Calculated properties

Ac₂O₂Te in I4/mmm, #139 by r2SCAN+rVV10 → net moment 0.00 μB/atom
SnSb₂Te₄ in P6₃mc, #186 by r2SCAN+rVV10 → net moment 0.00 μB/atom
InSbSiO6 in P312 by HSE06 hybrid DFT → net moment 0.00 μB/atom
BiNb₂Ta in P4₂/mmc, #131 by r2SCAN+rVV10 → net moment 0.00 μB/atom